Calculations on As incorporated on the S sublattice (AsS) in Ag2HgSnS2Se2 (C2) (1 in 8) with MS0 (remark: doubtful: it includes the strain energy of another functional's geometry) yield a substitutional energy of 0.90 eV.
Calculations on As substituting for Ge (site 2 of 3) in SiGe (C2) (1 in 15) with MACE-MPA-0 (machine-learned potential) yield a substitutional energy of 0.06 eV.
Calculations on Pb substituting for Mg in Mg2Au9Ag (P4/mmm) (1 in 4) with vdW-DF-C09 (remark: doubtful: it includes the strain energy of another functional's geometry) yield a substitutional energy of 2.24 eV.
With HSE06, we obtain for P incorporated on the Te sublattice (PTe) (site 1 of 4) in MgBeCd2Te4 (P1) (1 in 16) (remark: doubtful: it includes the strain energy of another functional's geometry) a substitutional energy of 2.02 eV.
Calculations on Na substituting for Hf in AlB2-type HfB2 (P6/mmm) (1 in 8) with HSE06 yield a substitutional energy of 4.90 eV.
Calculations on Al substituting for Sn (site 1 of 4) in Sn4GeS4Se (Cm) (1 in 12) with rMS-RPBEl (remark: doubtful: it includes the strain energy of another functional's geometry) yield a substitutional energy of -0.22 eV.
With AM05, we obtain for Zr incorporated on the Hf sublattice (ZrHf) in YHfGe (P4/nmm) (1 in 8) (remark: doubtful: it includes the strain energy of another functional's geometry) a substitutional energy of -0.15 eV.
With r2SCAN, we obtain for Sn incorporated on the In sublattice (SnIn) (site 4 of 6) in In6GaPAs6 (Imm2) (1 in 12) a substitutional energy of 1.25 eV.